At the r2SCAN+rVV10 level, the band of the Hf-O stretch of OH bonded to Hf (mixed with the bend of OH bonded to Hf; the lower in wavenumber of 2 such; 2 modes per cell) at the reacting site before the step Hf-O-H* + HfCl4 → Hf-O-HfCl3* + HCl (earlier: HfCl4 binds at O-H and loses Cl as HCl, then H2O replaces the grafted group's Cl with OH, releasing HCl (three times)) on α-cristobalite SiO2(101) with 4.9 single silanols per nm² (1.6 nm² cell) (remark: such values missed their lab check in r2SCAN+rVV10) shows an intensity-weighted centroid of the harmonic frequencies of 546 cm-1 and a harmonic frequency with H replaced by D of 497 cm-1.